Formula; Space group; System; Method; Result
Cu5Ti; F-43m, no. 216; -; EAM (force field); "modulus of rigidity (Hill average) 47.98 GPa; E_VRH 125.1 GPa; elastic stiffness constant C11 155.2 GPa; elastic stiffness constant C12 82.17 GPa; elastic stiffness constant C44 57.59 GPa; Voigt-Reuss-Hill Poisson ratio ν_VRH 0.304"
AlTa3B8; P6/mmm, no. 191; neutral missing Al atom, cell size N_atoms = 48; r2SCAN; mean density of states in a window of roughly ±0.4 eV centred on EF 0.221 states/eV per atom
TiSi4C5; Imm2, no. 44; neutral Si-on-Ti antisite, 50-atom simulation cell, with respect to the elemental phases; r2SCAN; defect formation energy -0.52 eV
ScAs; P6_3/mmc, no. 194; Mg dopant on a Sc site, 1/16 substitution; r2SCAN; "lattice parameter a 3.868 Å; lattice parameter c 12.92 Å; mean dopant-site bond length (CN = 6) 2.779 Å; per-atom volume change ΔV/V0 0.076 %"
Cr3WMo2C6; P3m1; Mn substituting for Cr (site 2 of 3), 8.33% Mn; r2SCAN; "lattice parameter a 2.826 Å; lattice parameter c 16.21 Å; mean dopant-site bond length (CN = 6) 2.054 Å; per-atom volume change ΔV/V0 -0.168 %"
MoCoSi; F-43m; (110) surface, 9.7 Å film; PBEsol; "mean density of states in a window of roughly ±0.2 eV centred on EF 0.762 states/eV per atom; largest atomic spin magnetic moment 0.000 μB"
Al5Ga3As8; Pm, no. 6; neutral missing As atom (site 5 of 8), cell size N_atoms = 64; HSE06; "calculated maximum gap around the Fermi energy 1.210 eV; calculated energy of the lowest unoccupied state relative to the highest occupied state 0.000 eV"
Al2Ni4ZrSc; P-6m2, no. 187; Ga dopant on an Al site, Ga doping level: 12.5%; HSE06; mean density of states in a window of roughly ±0.4 eV centred on EF 0.458 states/eV per atom